Simulation summary

crystal & symmetry & case & method & remark & result \\
\hline
hydroxylated α-cristobalite SiO$_2$(101) (single silanols, 4.9 OH/nm²) & - & N atom (in C9H17HfN2O3; bonded to 2 C and Hf; accepting an H bond from O; one of 2 alike) of the adsorbed product of the step O-Hf(C5H5)(NMe2)2* + O3 → O-Hf(NMe2)2(C5H5O3)* (earlier: HfCp(NMe2)3 binds at O-H and loses NMe2 as HNMe2), θ = 0.61 nm⁻² & r2SCAN+rVV10 & the product may have lower forms & nitrogen–carbon bond length 1.46 Å; nitrogen–hafnium bond length 2.05 Å; r(H···A) as hydrogen-bond acceptor from O–H 2.00 Å; height relative to the topmost heavy atom of the surface before adsorption 2.2 Å \\
polar o-Hf$_{0.5}$Zr$_{0.5}$O$_2$ co-doped on the cation sublattice with Gd (12.5%) and Nb (12.5%) & - & zero pressure, single Hf$_{12}$Zr$_{12}$Gd$_4$Nb$_4$O$_{64}$ SQS realization, lowest switching path found with all atoms free to move independently, 32 f.u. & r2SCAN+rVV10 & 4f levels left out & V$_{TS}$ per cation 34.46 Å^3; computed band gap (at the transition state) 3.71 eV \\
hcp hafnium metal & - & - & RPBE + Boltzmann transport with electron-phonon scattering & the same calculation in r2SCAN missed its lab check on Hall coefficients for a constant mean free path & ordinary low-field Hall coefficient R$_H$ for B ∥ a at 295 K (negative for electrons) -2.25 ×10⁻¹⁰ m³/C; ordinary weak-field Hall coefficient at 295 K with the field along the c axis (negative for electron-like carriers) 0.404 ×10⁻¹⁰ m³/C; low-field ordinary Hall constant at 295 K, averaged over field directions (positive if hole-like) -1.36 ×10⁻¹⁰ m³/C; μ$_{Hall}$ (295 K, e-ph scattering only, from direction-averaged quantities) 4.7 cm² V⁻¹ s⁻¹ \\
gaseous InMe(dmae) & - & name: (2-dimethylaminoethoxo)(methyl)indium & ωB97M-V//ωB97X-D3(BJ) & - & In 5p weight in the hole orbital created by vertical ionization 32 %; In 5s weight in the hole orbital created by vertical ionization 30 %; C 2p weight in the hole orbital created by vertical ionization 15 %; O 2p weight in the hole orbital created by vertical ionization 8 %; proportion of the orbital vacated on vertical ionisation lying outside the occupied shells of the free atoms 7 %; root-mean-square orbital radius r$_{rms}$ of the electron removed by vertical ionization 2.0 Å \\
interstitial H in amorphous InGaZnO4 (cooled at 3 K/ps) & - & 168-atom sample no. 8 & DD-PBE0 + transition-state theory with r2SCAN prefactors & a learned potential made the glass; the activation energy is too high, to judge by measurements & effective activation energy of defect diffusion, charge state +1, 100 to 400 °C 1.29 eV; log10 of the diffusion prefactor in cm²/s (charge +1, 100 to 400 °C) -1.6 \\
gas-phase reaction CH3CH2OH + cyclo[OSiH2OSiH2OSiH2] → CH3CH2OSiH2OSiH2OSiH2OH & - & second reactant: a molecular model of a siloxane ring of three Si; surface modeled: silica & ωB97X-D3(BJ) & - & first reactant's reacting H–O bond length 0.96 Å; H-O Mayer BO (reacting bond, reactant 1) 0.98; internuclear distance of the reacting Si–O bond in the second reactant 1.64 Å; MBO of the reacting Si–O bond in reactant 2 1.11; Hirshfeld atomic charge of Si at the reaction center in reactant 2 0.51 e \\
non-crystalline Ga-Zn oxide of metal composition Ga:Zn = 5:1 & - & Ga atom (bonded to 5 O; 2.37 Å from the defect) at interstitial H (charge +1; as a hydroxyl; nearest metals Ga at 2.4 Å, Zn at 2.4 Å, Ga at 2.6 Å, Ga at 3.1 Å and Ga at 3.2 Å) & LAK on r2SCAN geometries & such values missed their lab check; a learned potential made the glass & ⁷¹Ga quadrupole coupling constant (C_Q) -10.2 MHz \\
P42/nmc-phase Hf$_{0.5}$Zr$_{0.5}$O$_2$ (tetragonal) & - & film constrained in plane to the (011) net of the polar phase, biaxially strained by -3%, own lowest-energy orientation, alloy modeled by one Hf$_{16}$Zr$_{16}$O$_{64}$ SQS & r2SCAN & not checked against measurements; the tetragonal cell is distorted, and is tetragonal only on average & min(a$_{pc}$, b$_{pc}$, c$_{pc}$) 5.109 Å; length of the middle pseudocubic axis 5.147 Å; longest pseudocubic axis 5.397 Å \\
clean TiN(100) & - & etch step HBr(g) → Br (on 1 Ti) + H (on 1 N) (HBr splitting its H-Br bond, starting over Ti and N), surface area of 1.16 nm² per cell & RPBE//r2SCAN+rVV10 & not checked against measurements; its electronic state is in doubt & reaction energy ΔE$_r$ from the isolated reactants to the product -0.87 eV \\
HfO$_2$ in space group Pca2₁ (No. 29) & - & (001)-oriented film, +2% biaxial strain & r2SCAN+rVV10 & - & cell volume divided by the number of cation sites 34.05 Å^3; average anion off-centering along the polar direction, relative to the fluorite sites 0.265 Å; average biaxial film stress σ$_f$ (compressive negative) 8.9 GPa \\
CoCp2 adsorbed on Ru(0001), with a full layer of H in fcc hollows & - & undissociated, 0.99 molecules/nm² & r2SCAN+rVV10 & - & d$_{min}$(H_ads···Ru_surf), nonbonded 2.99 Å; largest Co-C bond length change upon adsorption -0.076 Å; largest change in d(C–C) from the free to the adsorbed molecule 0.024 Å \\
amorphous In-Ga-Zn-O (In:Ga:Zn = 2:3:1) & - & O atom (neighbours Ga at 1.84 Å (which has 3 O), In at 2.09 Å (5 O), In at 2.15 Å (6 O); 3.53 Å from the defect) at an O vacancy holding one H (charge 0; as H on metal; the missing O was bonded to 1 In and 2 Ga; nearest metals Ga at 1.9 Å, In at 1.9 Å, Ga at 2.1 Å, Ga at 3.1 Å and Ga at 3.6 Å) & r2SCAN & not checked against measurements; a learned potential made the glass; this form is never the stable one in HSE06 & ¹⁷O isotropic hfcc -39.8 MHz; oxygen-17 principal hyperfine parameter A of smallest magnitude -28.1 MHz; oxygen-17 principal hyperfine parameter A of intermediate magnitude -28.5 MHz; largest-magnitude principal component of the oxygen-17 hyperfine interaction -62.8 MHz \\
Si–H oxidation reaction of SiHF$_2$-H with the HO$_2$⁻ ion in aqueous solution & - & with 3 extra water molecules treated explicitly, 1 mol L⁻¹ etchant, oxidation via a multistep mechanism & ωB97M-V/C-PCM//B3LYP-D4 & this method missed its lab check; probably too high, as this functional overestimates saddles with a long O-O bond & Gibbs energy of the fifth transition state relative to the separated reactants (H-O forms, Si-H breaks, O-O breaks and H transfer, 25 °C) 22.2 kJ/mol \\
IrAl & Pm-3m & free-standing 0.83 nm diameter [100] nanowire, 12 atoms per repeat, as Al6Ir6 & r2SCAN & - & broken-bond fraction of the ideal bulk-truncated structure (bulk bonds ≤ 3.11 Å) 31 %; fraction of undercoordinated atoms in the ideal bulk-cut structure 83 % \\
Si-terminated IrSi(011) with one Ir atom 3.5 Å below the surface replaced by As & - & indices refer to a cell with b < a < c & rev-vdW-DF2 & this method missed its lab check on pure metals; a whole plane shifted sideways, so it may depend on the slab's size & substitutional incorporation energy (As source: gaseous AsH$_3$ minus 3/2 H$_2$, Ir sink: crystalline Ir) 1.30 eV \\
decomposition of chemisorbed or physisorbed SiCl$_3$I to surface-bound SiCl$_3$ and I on Ni/Si-terminated NiSi(111) & - & - & optB88-vdW//rev-vdW-DF2 & the same calculation in rev-vdW-DF2 missed its lab check & reaction barrier measured from the adsorbed reactant 0.45 eV; E$_{TS}$ relative to the gas-phase reactant -0.22 eV \\
gaseous CrO2Cl & - & name: chlorodioxochromium & binary-encounter-Bethe (BEB) theory on Hartree-Fock orbitals with an ωB97M-V threshold & not checked against measurements; its ionization threshold is unsure; Hartree-Fock's electronic state may differ from DFT's & maximum total EI cross section 7.92 Å²; electron kinetic energy at the ionisation cross-section peak (E$_{peak}$) 92 eV \\
gas-phase reaction SiH2I2 → SiHI2 + H & - & - & PBE0-D3(BJ) & - & R(Si-H_LG) in the reactant, LG = leaving group 1.477 Å; Wiberg-Mayer bond order to the leaving group (total) 0.91; inverse compliance constant of the breaking bond 291 N/m; atoms-in-molecules (AIM) charge on the leaving ligand in the reactant -0.64 e; ΔE$_{elec}$ for dissociation into unrelaxed fragments 360 kJ mol⁻¹ \\
gaseous CoClBr2 & - & name: dibromochlorocobalt & binary-encounter-Bethe (BEB) theory on Hartree-Fock orbitals with an ωB97M-V threshold & not checked against measurements; Hartree-Fock's electronic state may differ from DFT's & maximum total EI cross section 12.8 Å²; electron kinetic energy at the ionisation cross-section peak (E$_{peak}$) 69 eV \\
polar orthorhombic (Pca21) Hf$_{0.5}$Zr$_{0.5}$O$_2$ with La on 12.5% of the cation sites and compensating vacancies on 3.12% of the O sites & - & ε$_{biax}$ = 0%, (111) film, one Hf$_{14}$Zr$_{14}$La$_4$O$_{62}$ SQS, monodomain, axes: 1 long, 3 along P (P = 0 in fluorite) & r2SCAN+rVV10 & not checked against measurements; functionals disagree widely & effective thin-film piezoelectric coefficient d$_{33}$,f (substrate-clamped, along the surface normal) -3.54 pm/V \\
cubic wolfram & Im$\bar{3}$m & Si on a lattice site & r2SCAN + defect scattering theory & spin-orbit coupling would change it & specific residual resistivity (dilute limit) 8.49 μΩ cm per at.% \\
tetragonal titanium monoaluminide & P4/mmm & interstitial O, energetically preferred site, O with 1 Al and 4 Ti neighbors & r2SCAN & run without spin, though r2SCAN would give the crystal moments & lowest of the three local vibrational mode energies of O (host atoms fixed) 56 meV; energy quantum of the second-highest of the three localised oxygen vibrations with the host held fixed 56 meV; vibrational quantum hν of O in a rigid host (stiffest of three modes) 57 meV \\
[CH3][N]1[Si]2[N]([CH3])[C]12[CH3] adsorbed on Ir(111) & - & - & rev-vdW-DF2 & this method missed its lab check & formation energy referenced to gas-phase CH$_4$, NH$_3$, SiH$_4$ and H$_2$ 1.07 eV \\
insertion Zn(CH$_3$)$_2$(g) + SiCl$_2$(g) → Zn(SiCl$_2$CH$_3$)(CH$_3$)(g) & - & - & PBE0-D3(BJ)//ωB97X-D3(BJ) & - & enthalpy change of the reaction at 298 K -199.2 kJ mol⁻¹ \\